Simulation summary

When Li5AgHg3Sb4 (space group P-43m) is calculated with r²SCAN+rVV10, the mass per unit volume is 7.21 g/cm^3, the decomposition energy ΔE_d (compound minus competing phases) is 57 meV/atom, the cohesive energy E_c is 2.22 eV/atom and the density of states at the Fermi level is 0.02 per eV per atom.
When tetragonal Tl₂BeSnTe₄ (space group I4̄2m, #121) is calculated with r²SCAN+rVV10, the mass per unit volume is 7.08 g/cm^3, the decomposition energy ΔE_d (compound minus competing phases) is 28 meV/atom and the cohesive energy E_c is 3.08 eV/atom.